{"formula": "KPrTe2", "sg": "R-3m", "xc": "HSE06", "remark": "4f levels left out", "calculated minimum vertical gap between the valence and conduction bands [eV]": 2.66, "calculated E_gap with SO coupling [eV]": 1.58, "calculated minimum direct band gap with spin-orbit coupling [eV]": 2.46}
{"formula": "BiCo2GaS6", "sg": "P21/m", "xc": "HSE06", "calculated minimum vertical gap between the valence and conduction bands [eV]": 1.66, "calculated E_gap with SO coupling [eV]": 1.09, "calculated minimum direct band gap with spin-orbit coupling [eV]": 1.53}